compound	space group	functional	result
Sn₂PuKCl₈	P-1	r²SCAN+rVV10	cell volume per atom 30 Å^3/atom
CuRh2Se4	Fd-3m	r2SCAN meta-GGA	real part ε1 of the complex permittivity for 633 nm light 8.9; Im(ε) at 633 nm 15